Calculated properties

Sb₂Te₃ (space group R3̄m, #166), neutral Te monovacancy (6-fold site), 35-atom cell, Te-rich growth conditions by rev-vdW-DF2 (remark: doubtful: it includes the strain energy of another functional's geometry) -> formation enthalpy 1.67 eV
MgSiN2 (space group R3m) by PBE+D3(BJ) -> length of lattice vector a 3.070 angstrom, unit-cell parameter c 15.84 angstrom, ρ 3.097 g/cm3, average distance from each atom to its closest neighbor 1.782 angstrom, average distance between Mg and its 4 nearest neighbours 2.000 angstrom [experiment: MgSiN2 (Pna21): density 3140 kg/m³ (ceramic, 300 K)]
WTe2, neutral W vacancy in a sheet, 36-atom cell by DFT (r2SCAN) -> maximum site-projected spin moment 0.104 Bohr magnetons
CaF₂, slab model of the (010) surface, ~7 Å thick, outermost F replaced by H by PBEsol+D3(BJ) -> valence band maximum below the vacuum level 5.71 eV
MgZnAl4O8 (space group F-43m) by RPBE (remark: doubtful) -> hole effective mass mh* harmonically averaged over directions 1.081 mₑ
(112̄0)-oriented WMoC surface (space group R3m, #160), t_film = 4.5 Å by optB88-vdW -> work function Φ 4.28 eV
(112̄0)-oriented WC-type NbN surface, t_film = 5.8 Å by rev-vdW-DF2 -> N(E) within ~0.2 eV of EF 0.610 states/eV per atom
MgC2 (space group I4/mmm), B substituting for C, 1 in 16 by mBJ -> theoretical widest gap in the density of states around EF 2.006 eV, theoretical HOMO-LUMO gap 2.006 eV